{"formula": "PbCd6O8", "sg": "Fm-3m", "xc": "a fit to the RPA's screening (on r²SCAN's bands)", "screening parameter [Å⁻¹]": 1.38}
{"formula": "BeHgSe₂", "sg": "I4̄2d", "xc": "a fit to the RPA's screening (on r²SCAN's bands)", "screening parameter [Å⁻¹]": 1.23}
{"formula": "Ag₃F₆In", "sg": "P2₁/c", "xc": "a fit to the RPA's screening (on r²SCAN's bands)", "screening parameter [Å⁻¹]": 1.40}
{"formula": "AlAuCd₂Se₄", "sg": "I4̄2m", "xc": "a fit to the RPA's screening (on r²SCAN's bands)", "screening parameter [Å⁻¹]": 1.19}
{"formula": "Mg3Nb6O11", "sg": "P-3m1", "xc": "a fit to the RPA's screening (on r²SCAN's bands)", "screening parameter [Å⁻¹]": 1.41}
{"formula": "AgTe₂Tl₃", "sg": "P2₁/c", "xc": "a fit to the RPA's screening (on r²SCAN's bands)", "screening parameter [Å⁻¹]": 1.17}
{"formula": "AgMg2GaTe4", "sg": "I-42m", "xc": "a fit to the RPA's screening (on r²SCAN's bands)", "screening parameter [Å⁻¹]": 1.12}
{"formula": "Ge2As2Te5", "sg": "P-3m1", "xc": "a fit to the RPA's screening (on r²SCAN's bands)", "screening parameter [Å⁻¹]": 1.20}